First-principles data

the aqueous conversion of [Ca(C2H4NO2)(H2O)5]⁺ (pentagonal bipyramidal, singlet, ligand bound by 2 carboxyl O) to [Ca(C2H4NO2)(H2O)5]⁺ (pentagonal bipyramidal, singlet, ligand bound by 1 amine N and 1 carboxyl O), ligand, in any protonation state: glycinate by r²SCAN-D4/SMD//B3LYP-D4 with no outer waters (remark: not checked against measurements) → ΔG°(25 °C) -0.2 kJ mol⁻¹
polar Pca2₁ phase of HfO<sub>2</sub> doped with N on 3.12% of anion sites and compensated by vacancies on 1.56% of O sites, Hf<sub>32</sub>O<sub>61</sub>N<sub>2</sub> cell at zero stress, coherent polarization reversal along the Pbcm pathway, O ions moving across the cation planes by DFT-PBEsol (remark: not checked against measurements) → energy barrier to polarisation reversal, ΔE<sub>b</sub> 177.2 meV per formula unit, energy difference between the reversed and initial states at fixed dopant positions 19.9 meV per formula unit, c-axis spontaneous polarization, half the polarization change on switching 67.2 μC cm⁻²
initially bare Ni(111), after adsorbing 9.6 H per nm², reaction H(g) → H(surface), 0.62 nm² cell by rev-vdW-DF2//r²SCAN+rVV10 (remark: r2SCAN+rVV10 missed its lab check; its electronic state is in doubt) → average ΔE of reaction over the coverage range from zero to the present coverage -2.99 eV
amorphous indium gallium zinc oxide with an atomic ratio of In:Ga:Zn = 5:1:3, Zn atom (bonded to 4 O; 3.95 Å from the defect) at an O vacancy holding two H (charge +2; as one H on metal and a hydroxyl; the missing O was bonded to 3 In and 1 Ga; nearest metals Ga at 1.8 Å, In at 2.3 Å, In at 2.3 Å, In at 2.3 Å and In at 3.5 Å) by HSE06 on r²SCAN geometries (remark: such values missed their lab check; a learned potential made the glass) → nuclear quadrupole coupling constant C_Q of ⁶⁷Zn 23.2 MHz
gaseous GaHBr2, name: dibromohydridogallium by B2GP-PLYP-D3(BJ)//ωB97X-D3(BJ) → vertical ionization energy 10.59 eV
Si<sub>3</sub>Ge:Sb (P-4m2, [Sb] = 2.5×10²⁰ cm⁻³, 2.08% of Ge sites), non-SOC calculation, ordered alloy host at its undoped r2SCAN lattice constants, periodic neutral impurity array by DFT-r2SCAN (remark: not checked against measurements) → Fermi-surface band velocity as a fraction of the undoped band's, corrected for folding by the dopant superlattice 1.01, band-unfolding weight on the Fermi surface 98 %, antimony admixture in the band at the Fermi energy 2.9 %, band weight on replaced host atom (undoped, at FS) 0.9 %
a-HfO<sub>2</sub> with an OH site density of 6.7 sites/nm², reaction C3H9Si* + H2O → C3H10OSi + H* at a full inhibitor layer of hexamethyldisilazane (bound by SiMe3(NHSiMe3) + H* → SiC3H9* + SiC3H11N; 2.5 per nm²), 1.19 nm² periodic slab, gas held at 10 Pa by transition-state theory on r²SCAN+rVV10 (remark: this method missed its lab check on layers' densities and losses; one patch of a glass that a learned potential made; with estimated vibrations) → log10(r<sub>net</sub> / s⁻¹) per site at 150 °C, competing reactions neglected -13.1, log10(r<sub>net</sub> / s⁻¹) per site at 250 °C, competing reactions neglected -10.5, log10(r<sub>net</sub> / s⁻¹) per site at 350 °C, competing reactions neglected -8.8, log10(r<sub>net</sub> / s⁻¹) per site at 450 °C, competing reactions neglected -7.5
SiH(NH<sub>2</sub>)<sub>2</sub>(NHSiH<sub>3</sub>) + H<sub>2</sub>O → SiH<sub>3</sub>(NH<sub>2</sub>) + SiH(OH)(NH<sub>2</sub>)<sub>2</sub> (in water), 1 molar in pure water, molecules treated as undissociated, explicit solvent omitted by LC-ωPBE-D3(BJ)/SMD//B3LYP-D4 (remark: checked against only a few measurements) → change in Gibbs energy on reaction at 25 °C -36.9 kJ mol⁻¹
AlMeCl2 adsorbed on Si0.5Ge0.5(100)-(2×1), with one H on each dimer atom, intact molecule, surface coverage 0.82 nm^-2 by r²SCAN+rVV10 (remark: not checked against measurements; one random arrangement of the alloy; counts from the monomer, though the vapour can be largely dimers) → E<sub>ads</sub> (negative for stable adsorption) -0.75 eV
amorphous Si<sub>3</sub>N<sub>4</sub> surface with 4.3 NH<sub>2</sub> nm⁻² and 4.3 NH nm⁻², Mo(CO)6 adsorbed on a full inhibitor layer of acetic acid (bound by AcOH + NH2* → C2H3O2* + NH3; 4.3 per nm²), 1.16 nm² periodic slab model by HSE06-D3(BJ)//r²SCAN+rVV10 (remark: not checked against measurements; one patch of a glass that a learned potential made; the slab has a lower form) → adsorption energy of the intact molecule, negative when bound -0.64 eV
wurtzite AlN with Ca on 16.7% of the cation sites and Si on 16.7% of the cation sites, (0001) film at +3% biaxial strain, one quasi-random Al32Ca8Si8N48 cell, single domain by DFT (LDA) (remark: the same calculation in r2SCAN+rVV10 missed its lab check) → effective d<sub>33</sub> of a film clamped by its substrate, along the film normal 8.30 pm/V
one F atom on free-standing monolayer h-BN with a four-atom hole (one N and its three neighbours) whose 6 rim atoms are replaced by O by r²SCAN+rVV10 (remark: not checked against measurements; roughly relaxed, and needn't be a minimum or a saddle) → energy relative to the free atom (held at the neck of the widest channel) -0.13 eV